SrAu2O4 (100) [I41/a]/ZnGa2O4 (111) [Fd-3m] by r2SCAN+rVV10 with HSE06 band edges → valence offset (film less substrate) 0.12 eV, conduction offset (film less substrate) -1.17 eV
In0.375Al0.625N/In0.1875Ga0.8125N on In0.1875Ga0.8125N(10−10) by HSE06 + spin-orbit coupling (remark: this method failed a lab check: barrier for holes) → hole barrier from the first layer into the second -0.223 eV
junction between InAs1−xPx (x = 0.5) and InxAl1−xAs (x = 0.5), coherently strained to (001)-oriented InAs by HSE06 + spin-orbit coupling → electron barrier from the first layer into the second 0.395 eV, hole barrier from the first layer into the second -0.020 eV, calculated first layer's gap 0.652 eV, calculated second layer's gap 1.027 eV
S substituting for Ge or Si at the NiSi0.5Ge0.5(10-1)/Si0.5Ge0.5(111) interface, 1.88×10¹⁴ cm⁻² by DFT-r2SCAN (remark: another sort of site lies lower; an idealized interface; this method failed its lab check) → electron barrier 0.24 eV, hole barrier 0.36 eV
AlF3 (01-12) [R-3c]/Zr3GeO8 (001) [I-42m] interface by r2SCAN+rVV10 → work of separation 1.39 J/m², shortest distance across 1.90 Å, interface dipole 2.95 eV
junction between In0.3125Al0.3125Ga0.375As0.625Sb0.375 and In0.75Al0.1875Ga0.0625As0.5Sb0.5, coherently strained to (001)-oriented GaSb by HSE06 + spin-orbit coupling → electron barrier from the first layer into the second -0.113 eV, hole barrier from the first layer into the second -0.049 eV, calculated first layer's gap 0.620 eV, calculated second layer's gap 0.457 eV
Y2GeO5 (20-1) [C2/c]/MoSe2 (0001) [P63/mmc] interface by r2SCAN+rVV10 → work of separation 0.37 J/m², shortest distance across 2.70 Å, interface dipole 0.10 eV
YPt2 (110) [Fd-3m]/Te (10-10) [P3121] interface by r2SCAN+rVV10 → shortest distance across 2.63 Å, interface dipole -1.58 eV